First-principles data

When the (110) facet of ZnIrMnTi [F4̄3m] (8.5 Å film) is calculated with DFT-r2SCAN (remark: doubtful), the net magnetization is 0.75 μ_B/atom.
We ran DFT-r2SCAN on a neutral Sr vacancy in Sr2CrTaO6 [I4/m] (30-atom cell) (remark: not the ground state) and found that its mean outward NN displacement Δr around the defect is 0.054 Å and its greatest distance moved by any host atom is 0.266 Å.
When the (001) facet of NbTa₄C₅ [I4/m] (4.4 Å film) is calculated with r²SCAN+SOC, the calculated VBM–CBM gap is 0.00 eV.
When a Pb_S⁰ center in Pb₅S₂Se₃ [C2/m] (30-atom cell) is calculated with DFT-r2SCAN, the calculated energy gap between occupied and unoccupied states is 0.000 eV.
We ran OFR2 on TaNbMoRh [F-43m] and found that its electronic density of states near the Fermi level (within about 0.4 eV) is 0.904 states/eV per atom.
We ran DFT-r2SCAN on a Nb_W⁰ center (next to 4 V and 4 W) in W₂VNb [F4̄3m] (32-atom cell) and found that its electronic density of states near the Fermi level (within about 0.4 eV) is 0.892 states/eV per atom.
We ran SCAN+rVV10 on Co₃ReCu₂Si₃ [Amm2] (remark: doubtful: it includes the strain energy of another functional's geometry) and found that its mixing energy relative to ReCoSi and CuCoSi in the P6̄2m structure is 27.63 meV atom⁻¹.
We ran DFT-HSE06 on the (110) facet of PdCs₂S₂ [Cmc2₁] (10.6 Å film) and found that its average distance from each atom to its closest neighbor is 2.687 Å, its extent of the slab's atomic coordinates along the surface normal is 9.916 Å and its closest atom–atom distance is 2.078 Å.
We ran DFT-HSE06 on a P_Te center (site 3 of 4) in Cd₄MgSeTe₄ [Cm] (1 in 12) (remark: doubtful: it includes the strain energy of another functional's geometry) and found that its energy of substitution is 2.43 eV.
When ZnMgSrSb₂O₈ [P3] is calculated with MS2, the formation energy per atom is -1.90 eV per atom.
When the (110) facet of Ga₄Co₅Mg [P4/mmm] (6.1 Å film) is calculated with DFT-r2SCAN (remark: doubtful), the E_vac − EF is 4.47 eV.
When a Siᵢ⁰ center in CaSr₉Si₆ [C2/m] (32-atom cell) is calculated with DFT-PBEsol, the electronic density of states near the Fermi level (within about 0.4 eV) is 0.539 states/eV per atom.
When a Rb_Ba center in CuBa₂N₂ [I4/mmm] (1 in 10) is calculated with DFT-r2SCAN, the electronic density of states near the Fermi level (within about 0.4 eV) is 0.614 states/eV per atom.
When a V_Ti⁰ center in Ti₃Zr₃GeSi₂ [P31m] (27-atom cell) is calculated with DFT-r2SCAN, the mean outward NN displacement Δr around the defect is -0.017 Å and the greatest distance moved by any host atom is 0.178 Å.
When Ga₂HgPo₄ [I4̄2m] is calculated with PET-MAD-S 1.6 (machine-learned potential), the minimum optical phonon frequency ω_min at the Γ point (imaginary modes negative) is 37.68 cm-1.
We ran DD-r²SCANH on a Sn_B center in potassium metaborate [R3̄c] (1 in 12) and found that its calculated energy gap between occupied and unoccupied states is 4.617 eV, its total magnetic moment per cell is 1 Bohr magnetons and its largest atomic spin magnetic moment is 0.293 Bohr magnetons.
We ran WC on a V_Rh⁰ center in Al₃Rh₂Fe [P4/mmm] (24-atom cell, from the pure elements) (remark: doubtful: it includes the strain energy of another functional's geometry) and found that its formation enthalpy is 2.41 eV.
We ran DFT-r2SCAN on the (010) facet of Al₄Cu₅Co [C2/m] (4.0 Å film) and found that its surface formation energy is 1.50 J m⁻².
We ran DFT (LDA) on Sn₂SSe₃ [Cm] (remark: doubtful: it includes the strain energy of another functional's geometry) and found that its formation energy per atom is -0.37 eV per atom.
When Ti2N [P-31m] is calculated with DFT-HSE06, the electronic density of states near the Fermi level (within about 0.2 eV) is 0.519 states/eV per atom.
We ran DFT-r2SCAN on the (110) surface of Y3Cu4Zn2 [C2/m] (11.6 Å film) and found that its surface formation energy is 1.34 J m⁻².
When a Zr_Hf center in Pd₄HfCa₃ [P4/mmm] (1 in 4) is calculated with DFT-PBEsol (remark: doubtful), the electronic density of states near the Fermi level (within about 0.4 eV) is 0.510 states/eV per atom.
When the (110) surface of Pd4CuAl3 [P4/mmm] (10.7 Å film) is calculated with DFT-PBEsol, the surface formation energy is 1.47 J m⁻².
We ran DFT-PBEsol on a V_Co⁰ center in CoMn₂Ge [P4/mmm] (32-atom cell, from the pure elements) and found that its formation enthalpy is 1.87 eV.